First-principles data

[r2SCAN+D4] orthorhombic LiCdBi (space group Pnma, no. 62): volume per atom = 25.3 Å3/atom
[r2SCAN] FeThN2 (space group P4/mmm), (112) surface: vacuum work function = 3.13 eV
[G₀W₀@HSE06 with spin-orbit coupling] BiSbPo2Te (space group P21/m), start: HSE06: energy margin of the topological classification (G0W0) = 0.19 eV, E_inv (G0W0, negative for inverted bands) = -0.94 eV, lasting inversion energy E_inv at the G_0W_0 level = -0.19 eV
[PBEsol] Ti6Cr6Ge3SiSb2 (space group P-6): volume per atom = 14.6 Å3/atom
[r2SCANh] monoclinic W2O5Br2 (space group C2/m, no. 12): volume per atom = 19.0 Å3/atom
[PBEsol] Ti5Fe3C (space group P4/mmm): magnetization M = 0.00 μ_B/atom
[r2SCAN] NaBa2IrO6 (space group Fm-3m): volume per atom = 14.2 Å3/atom
[r2SCAN+rVV10] BiCu4O3 (space group P4/nbm): magnetization M = 0.00 μ_B/atom
[r2SCAN+rVV10] MoSbO5 (space group Pc): ΔH_f = -1.85 eV per atom
[r2SCAN+U] monoclinic FeTiO3F (space group Cc, no. 9): K_0 = 177 GPa
[r2SCAN] triclinic BaRh2SiS6 (space group P1, no. 1): ΔH_f = -1.03 eV per atom
[r2SCAN+rVV10] trigonal Tl2TeO6 (space group P321, no. 150): modulus of rigidity = 42 GPa, modulus of elasticity = 114 GPa
[r2SCAN] Th2C3 (space group I-43d): ΔH_f = -0.38 eV per atom
[PBEsol] tetragonal Pd2CoIn (space group I4/mmm, no. 139), (100)-oriented surface: vacuum work function = 4.70 eV
[r2SCAN] tetragonal RuAl2Sn4 (space group I4/mmm, no. 139): theoretical density = 6.70 g/cc, cohesive energy E_c = 3.96 eV per atom, density of states at the Fermi level = 0.378 per eV per atom
[HSE06] monoclinic InGaSnO5 (space group P2/m, no. 10): computed direct gap E_g^dir = 3.26 eV